First-principles data

crystal & symmetry & functional & electron band mass [m0] \\
\hline
AgLi$_2$Na$_3$Cl$_6$ & C2/m & r²SCAN & 0.47 \\
Zn$_2$BaRb$_2$Se$_4$ & C2/m & r2SCAN+rVV10 & 0.26 \\
Hg$_2$Rb$_3$Br$_7$ & Cmmm & r2SCAN+rVV10 & 0.29 \\
MnTlP$_3$O$_9$ & Pnma & r2SCAN+U & 1.50 \\
C$_{18}$H$_{13}$BF$_2$N$_2$O$_3$ & P$\bar{1}$ & r2SCAN+rVV10 & 19.00 \\
H3PO4 & P21/c & r2SCAN+rVV10 & 0.53 \\
hydrogen azide (N$_3$H) & Cc & r2SCAN+rVV10 & 4.80 \\
MnZnBi$_2$O$_6$ & P4mm & r2SCAN+U & 1.30 \\